First-principles data

r²SCAN-D4//ωB97X-D3(BJ) predicts that electron-impact ion-pair formation from gas-phase InFBr₂ giving InFBr⁺ and Br⁻ (remark: not checked against measurements) has an E_th (thermochemical, 0 K) of 8.21 eV.
r2SCAN gives the hcp Ru Σ13 (314̄0)[0001] symmetric tilt grain boundary containing B (one impurity atom per 0.83 nm²) (remark: not checked against measurements; the host has moments that may be an artifact) a solute energy at the most stable free-surface site on either side of the fracture, relative to interstitial solution in bulk Ru (negative = segregates) of -1.78 eV.
HSE06 predicts that the point defect Si_C in 4H-SiC (lowest-energy configuration for each charge state) (remark: not checked against measurements) has a lowest diagonal component of the elastic dipole tensor in its principal axes, for charge state +1 and a Fermi level at the valence band edge (positive if it swells the crystal) of 16.3 eV, an intermediate principal value of the elastic dipole tensor (positive = expansive) for charge state +1, Fermi level at the VBM of 21.9 eV and an elastic dipole tensor, max. principal value (q = +1, E_F at VBM, > 0 for expansion) of 24.8 eV.
transition-state theory on r²SCAN+rVV10 predicts that H2O adsorbed on a full inhibitor layer of pivalic acid (bound by tBuCOOH → C5H9O2* + ½ H2; 3.4 per nm²) on Cu (111), bare (1.48 nm² surface unit cell) (remark: this method missed its lab check on layers' densities and losses) has an Arrhenius desorption activation energy of the intact molecule at 250 °C of 1.08 eV, a log10 A (s⁻¹), molecular desorption, 250 °C of 16.7, a log10(k_des/s⁻¹) for molecular desorption at 150 °C of 3.8, a log10(k_des/s⁻¹) for molecular desorption at 250 °C of 6.3, a log10(k_des/s⁻¹) for molecular desorption at 350 °C of 8.0 and a log10(k_des/s⁻¹) for molecular desorption at 450 °C of 9.2.
r²SCAN with half a core hole predicts that an O atom (neighbours Zn at 1.83 Å (which has 3 O), Zn at 1.90 Å (4 O), Zn at 1.96 Å (4 O)) in amorphous indium gallium zinc oxide with an atomic ratio of In:Ga:Zn = 1:3:6 (quenched sample no. 1, free of defects, convolved with a 1 eV broadening function, energies calibrated on the observed peak of ZnO) (remark: not checked against measurements; a learned potential made the glass) has an absolute height of the 1st of 3 peaks in the oxygen K-edge absorption spectrum of 1.04 Mb, a σ_peak (O K-edge, 2nd of 3 peaks) of 0.91 Mb and a peak absorption cross section σ_peak at the oxygen K edge (3rd peak out of 3) of 0.62 Mb.
HSE06-D3(BJ)//r²SCAN+rVV10 predicts that the reaction PH3(g) → PH2* + H* (dissociative adsorption) at the two atoms of the upper terrace's last dimer (bare Si and bare Si) on otherwise H-covered Si(001)-2×1 with rebonded SB steps (4.73 nm² cell) (remark: r2SCAN+rVV10 missed its lab check on barriers) has a forward reaction barrier from the adsorbed state of 0.58 eV, a relative energy of the transition state (zero = separated reactants) of -0.45 eV and a backward reaction barrier of 1.95 eV.
RPBE//r²SCAN+rVV10 predicts that pristine a-HfO₂ after substitution of S for 7.5 O/nm² (surface unit cell of 1.20 nm²) (remark: a rebuilt layer, which a real surface needn't reach; one patch of a glass that a learned potential made; the slab may be too thin) has a vacuum-level shift ΔE_vac from the unmodified surface, with the slab-interior potential as reference of 1.11 eV.
PBEsol + transition-state theory with r²SCAN vibrations predicts that the point defect Taᵢ in Ta₂Si [#140] (remark: the same calculation in r2SCAN missed its lab check on diffusion in compounds; its lowest form is Ta on Si's site plus Si interstitial) has a lg D of the migrating defect in the [001] direction (c axis), D in cm² s⁻¹, 300 °C of -14.5.
rev-vdW-DF2 predicts that an adlayer of tmeda on Ni-terminated δ-Ni2Si(100) (axes b < a < c) (1.57 nm² cell, tmeda: tetramethylethylenediamine) has a work function at a coverage of 2.5 per nm² of 2.61 eV and an average Bader charge per adsorbate at a coverage of 2.5 nm⁻² of 0.03 e.
B3LYP-D4/C-PCM predicts that the second activated complex formed as F⁻ breaks the Si–O bond of SiF₃-OSi(OH)₃ (a cluster mimicking SiO₂) in aqueous solution (3 further explicit waters, etchant at 1 mol/L, associative path; at this point: Si-O forms) has a r(Si–O_leaving) of 1.666 Å, a magnitude of the imaginary vibrational frequency of 73 cm⁻¹, a forming Si–O bond distance of 2.820 Å and a bond angle between the attacking and departing groups of 78 °.
DD-r²SCAN predicts that Y on Sn's site in rutile SnO2 [P42/mnm] (in its lowest form at each charge) (remark: the supercell may bias an open shell's anisotropy; not checked against measurements) has a lowest eigenvalue of the elastic dipole tensor in charge state 0 (positive for lattice expansion) of 13.1 eV, a median of the three elastic dipole tensor eigenvalues for the defect with charge 0 (positive when the crystal tends to expand) of 16.0 eV and a largest principal value of the elastic dipole tensor in charge state 0 (positive for lattice expansion) of 18.9 eV.
r²SCAN+rVV10 predicts that tetragonal P42/nmc HfO₂ with Al substituting 6.25% of the cation sites and charge-compensating vacancies on 1.56% of the O sites (0% biaxial strain relative to the polar phase's (001) plane, lowest-energy orientation for this phase, one Hf₃₀Al₂O₆₃ SQS cell) (remark: the tetragonal cell is distorted, and is tetragonal only on average) has a mean Bader charge on Al atoms of 2.58 e, a mean Bader charge on Hf atoms of 2.73 e and a mean Bader charge on O atoms of -1.38 e.